AuGa₄Pt₂ (C2/m) was studied in DFT-r2SCAN, where its Pt 5d contribution to N(EF) in states per eV per Pt atom equals 0.21, its Au 5d contribution to N(EF) in states per eV per Au atom equals 0.080, its Ga 4s contribution to N(EF) in states per eV per Ga atom equals 0.073 and its Ga 4p contribution to N(EF) in states per eV per Ga atom equals 0.36.